1. Al1 N6 Sc4 Y1 (P3m1), neutral yttrium antisite on the aluminum site, 48-atom cell, μi = μi(pure element): MACE-MPA-0 (machine-learned potential) E_f -0.19 eV